We ran r2SCAN on Cu9Mg2La in P63/mmc and found that its shortest Cu–Cu bond length is 2.45 Å, its shortest Mg–Cu bond length is 2.83 Å and its shortest La–Cu bond length is 2.91 Å.